1. ScBe3AlC3 in R3m: hybrid DFT (HSE06) bulk modulus K at the HSE06 level 192 GPa, elastic shear modulus μ at the HSE06 level 173 GPa, E (HSE06) 398 GPa